Computed values

| Compound | Case | Functional | Remark | Shortest bond length Ti-Si [Å] | Longest bond length Ti-Si [Å] | Bond length Ti-S (to the adsorbate) [Å] |
|---|---|---|---|---|---|---|
| pristine C54 TiSi2(001) | surface Ti atom (bonded to 8 Si, and to S of the adsorbate; 0.1 Å below the adsorbate-free surface's top heavy atom) beside adsorbed atomic S, adsorbed at an areal density of 0.64/nm² | r2SCAN+rVV10 | the thin slab distorts; the surface is metastable, as it has a lower form | 2.51 | 3.05 | 2.73 |